{"compound": "Mg3Pt2Cd2", "space_group": "R-3m", "method": "rSCAN", "density of states within about 0.2 eV of the Fermi level [states/eV per atom]": 0.340}
{"compound": "tetragonal V5S2", "space_group": "I4/mmm, No. 139", "method": "vdW-DF3-opt1", "density of states within about 0.2 eV of the Fermi level [states/eV per atom]": 0.815}